We ran vdW-DF2 on Li3AuCl4 (R3m, No. 160) and found that its cell volume per atom is 22.6 Å³ per atom.

When BaPtAu4 (Cmmm) (at 2 GPa) is calculated with HISS, the cell volume per atom is 21.1 Å³ per atom.